DFT results

When ordered Sr0.875Ca0.125 in Fm-3m, cubic is calculated with BLYP (remark: doubtful: it includes the strain energy of another functional's geometry), the formation energy is 0.01 eV per atom.
When a neutral Ag vacancy (next to 9 Ag and 3 In) in Ag3In in P-3m1 (36-atom cell, Ag-rich) is calculated with r2SCAN, the defect formation enthalpy ΔHf is 0.72 eV.